Simulation summary

* CsRbSeO4 [P-3m1]: r2SCAN cell volume per atom 20.8 Å3/atom
* AgAl2 [I4/mcm]: r2SCAN cell volume per atom 17.4 Å3/atom
* Li3BiTe3 [R-3, no. 148]: r²SCAN+rVV10 orientation-averaged dn/dp 24.60 10⁻³ per GPa, max. stress optical coefficient (SOC) 50.19 per TPa, largest longitudinal-mode acousto-optic figure of merit 45.7 10⁻¹⁵ s³/kg, largest Brillouin scattering figure of merit n⁷p²/ρv 1291.9 10⁻⁹ m² s/kg
* Tb3ONSe2 [C2/m, no. 12]: r2SCAN cell volume per atom 21.0 Å3/atom
* CsSnBrCl2 [P21/c, no. 14]: r²SCAN+rVV10 cell volume per atom 35.0 Å3/atom
* ThSbS [Immm, no. 71]: r2SCAN cell volume per atom 27.9 Å3/atom
* cubic LiRhO2: r2SCAN magnetic moment 0.00 μB per atom
* NbSe2I2 [C2/m, no. 12]: r²SCAN+rVV10 hole effective mass in the heaviest direction 6.84 m_0, splitting between the top two valence bands at the VBM 0.74 eV, smallest splitting between the lowest and next conduction bands near the conduction band minimum 0.49 eV, smallest energy separation to the next band among states near the valence band maximum 0.53 eV, absolute CBM offset between spin channels 0.00 eV, magnitude of the exchange splitting of the valence band edge 0.00 eV
* CeFeB4 [Cmmm, no. 65]: r2SCAN formation enthalpy -0.51 eV atom⁻¹
* Cs2TiSe3 [Cmcm, no. 63]: r²SCAN+rVV10 magnetic moment 0.00 μB per atom
* HfReSi [P-62m, no. 189]: r2SCAN spectral width of the hyperbolic region 0.00 eV, C*_ab 2, perceptual lightness L* 77, CIELAB a* -1, CIE b* -1, plasma energy (minimum over polarisation directions) 1.77 eV
* BaMg2Sb2 [I4/mmm, no. 139]: HSE06 calculated band gap E_g 0.87 eV
* CsTaB2O6 [Pmn21, no. 31]: HSE06, on the structure from r²SCAN HSE06 electronic dielectric constant 3.07
* chalcopyrite zinc silicon diarsenide: r2SCAN ion-clamped dielectric constant 10.95; vs experimental value: electronic permittivity = 10.475 (along c)
* KAlGe [P-6m2]: r2SCAN formation enthalpy -0.23 eV atom⁻¹
* Sr2CuO3 [Immm]: r2SCAN maximum atomic magnetic moment μ_max 0.45 μ_B, magnetization 0.00 T, FM stabilisation energy against the most favourable competing order -74 meV per magnetic atom; vs experimental value: ordered moment = 0.06 μB (for Cu)
* Sc2Be2P3 [R-3m, no. 166]: r2SCAN formation enthalpy -1.10 eV atom⁻¹
* La3CuGeO7 [P63]: HSE06 calculated lowest direct bandgap 3.34 eV
* BiI2Br [Pnma]: r²SCAN+D4 (remark: or more) hole effective mass in the heaviest direction 50 m_0
* InTeI [Pnnm, no. 58]: HSE06+D3 formation enthalpy -0.48 eV atom⁻¹
* Zr3Re2In [P4/mmm, no. 123]: PBEsol ρ(300 K) for 8 nm × 8 nm wire 37.5 uOhm cm
* CsBaN3Cl2 [Pnma, no. 62]: a learned potential, harmonic, on a structure that the potential relaxed and DFT didn't minimum optical mode frequency at Γ from a machine-learning force field (MLFF, imaginary modes negative) -30 1/cm, ML-potential frequency of the top Gamma-point phonon excluding the LO shift 2149 1/cm, lowest cell-doubling zone-boundary phonon frequency (MLIP, imaginary modes shown as negative) -33 1/cm, largest imaginary phonon frequency from a machine-learning potential (given as negative, 0 if none) -33 1/cm, upper limit of the phonon spectrum predicted by an ML potential 2166 1/cm
* Na3TmHg2Pb2 [P4/mmm, no. 123]: PBEsol cell volume per atom 25.7 Å3/atom
* TaRh2B2 [Imm2]: r2SCAN D_calc 12.06 g/cm³, decomposition energy ΔE_d (compound minus competing phases) 19 meV per atom, cohesion energy 6.85 eV atom⁻¹, Fermi-level density of states 0.36 per eV per atom